First-principles data

1. TiNb3C2As2 [P3m1], silver incorporated on the titanium sublattice, 1 in every 4 substituted: WC (remark: doubtful: it includes the strain energy of another functional's geometry) substitution energy 5.1 eV
2. Ba2Ca7 [P-31m]: r2SCAN lattice constant a 7.036 Å, lattice constant c 9.970 Å, density 2.157 g/cm³, mean distance to the nearest neighbour 3.961 Å, shortest distance between two atoms 3.910 Å
3. Ta2WMn [P4/mmm], (110) surface, 4.4 Å film: PBEsol+SOC density of states within about 0.2 eV of the Fermi level 1.320 states/eV per atom, largest spin moment on one atom 1.440 μB, largest orbital moment on one atom, in size 0.028 μB
4. Ni2Zr2Ge3 [Cmcm]: r2SCAN lattice constant a 3.946 Å, lattice constant b 17.03 Å, lattice constant c 6.555 Å, density 7.807 g/cm³, mean distance to the nearest neighbour 2.463 Å, shortest distance between two atoms 2.313 Å
5. Hf3S4Se2 [P31m], freestanding sheet, 2 ML: HSEsol computed band gap 1.6 eV
6. YNi2SiP(100) [I4mm], 7.7 Å thick film: PBEsol density of states within about 0.2 eV of the Fermi level 0.633 states/eV per atom
7. Si4C3Ge [Pmn21], neutral vacancy on the silicon sublattice (next to 3 C and 1 Ge), 32-atom simulation cell: PBEsol density of states within about 0.4 eV of the Fermi level 0.107 states/eV per atom
8. ordered Sc2In0.5Al0.5 [P-6m2]: PBEsol (remark: without LO-TO splitting) top optical phonon 285 cm-1
9. BaCaCu2Si2 [P-3m1]: SevenNet-l3i5 (machine-learned potential) elastic constant C44 26.93 GPa, Poisson's ratio (Hill average) 0.323, longitudinal speed of sound in a polycrystal 4.654 km/s, transverse speed of sound in a polycrystal 2.380 km/s, elastic Debye temperature 280.9 K
10. CrCuAl2 [P4/mmm], neutral aluminum antisite on the chromium site, 32-atom simulation cell: r2SCAN mean outward shift of the defect site's first shell of neighbours 0.019 Å, largest shift of a host atom 0.045 Å
11. Ba2Al3GaSe8 [Pm]: PET-MAD-S 1.6 (machine-learned potential) volume 29 Å³/atom
12. L12 Fe3Pt, lead incorporated on the iron sublattice, 1 in every 24 substituted: PET-OMat-S (machine-learned potential) substitution energy 1.4 eV